Calculated properties

crystal; space group; case; theory; remark; result
superlattice of alternating (100) layers of anatase TiO2 and SnO2; -; 2 and 1 cation planes in turn, stress-free, space group Imma, the ideal anatase cell's axes; LDA; not checked against measurements; "lattice parameter a 3.781 angstrom; length of lattice vector b 3.842 angstrom; unit-cell dimension c 9.807 angstrom; V/Z 35.61 Å^3"
zircon-type ZrSiO4; -; molybdenum-for-silicon substitution; HSE06; "less sure for a partly filled d or f shell; a charge may not be stable; the carriers may be the host's own; the host's gap may be too narrow"; "transition level (-/3-) above Ev 6.20 eV; transition level (-/3-) below Ec 0.26 eV; transition level (3-/4-) above Ev 6.30 eV; transition level (3-/4-) below Ec 0.16 eV"
one Br atom on suspended h-BN monolayer with a four-atom hole around a removed N and its three neighbours, 6 rim dangling bonds each capped by one H; -; -; transition-state theory on rev-vdW-DF2 on r2SCAN+rVV10 geometries; "not checked against measurements; the atom probably desorbs more easily than it passes; rough, by a factor of ten or more; no tunnelling"; "log10 of the rate constant in s⁻¹ for crossing the barrier through the sheet from the landing site at 25 °C -17.2; log10 of the rate constant in s⁻¹ for crossing the barrier through the sheet from the landing site at 400 °C -1.3"
rock-salt magnesium oxide; -; scandium-scandium pair (Sc_Mg–Sc_Mg), charge +1, spin 1/2, about D2h symmetry, nucleus: Sc with 6 O at 2.11 to 2.17 Å, part of the defect and with the most spin, mean of 2 alike; HSE06; "transition-metal guests' couplings missed their lab check; the orbital term is left out, and may be large"; "scandium-45 isotropic hyperfine constant -51.5 MHz; ⁴⁵Sc dipolar hyperfine coupling constant T (A∥ = a_iso + 2T) -20.9 MHz"
polar orthorhombic (Pca21) ZrO2 with La on 6.25% of the cation sites and Ta on 6.25% of the cation sites; -; (001) film at 0% biaxial strain, one quasi-random Zr28La2Ta2O64 cell, uniform polarization reversal through the tetragonal structure; PBEsol; "the same calculation in r2SCAN+rVV10 missed its lab check; real films switch at far lower fields"; "intrinsic coercive field for forward switching, from the steepest slope of the energy path 8.9 MV/cm; backward-switching intrinsic Ec, from the steepest gradient of the energy–polarization path 7.3 MV/cm"
freestanding anatase-phase (I41/amd) TiO2 nanosheet with (101) faces and 6 cation layers; -; (2×1) slab cell, clean, 2 Gd-for-Ti substitution and 1 V_O per 39 Å² surface unit cell, dopants in the surface cation plane; r2SCAN+rVV10; not checked against measurements; "solution energy (taking up bixbyite Gd2O3 and giving off rutile TiO2) 0.582 eV per Gd; doping-induced shift of the dopant-side vacuum level relative to the far-side vacuum level -1.33 eV"
cubic Al (aluminum); Fm-3m; random distribution of Ge on the Al sublattice, defect-to-lattice-site ratio 5.8:100, frozen ions, orientationally averaged; r2SCAN + Kubo-Greenwood on PBEsol geometries; -; "ρ_res 4.2 uOhm cm; ρ_res/c (c = defect concentration) 0.73 μΩ cm per % of sites"
barium-doped tetragonal Hf0.25Zr0.75O2 (space group P42/nmc) with Ba on 3.12% of its cation sites and compensating vacancies on 1.56% of its O sites; -; cell and ions relaxed to zero stress, single Zr24Hf7BaO63 SQS cell; HSE06 on r2SCAN+rVV10 geometries; not checked against measurements; calculated E_gap (counting any defect levels) 5.59 eV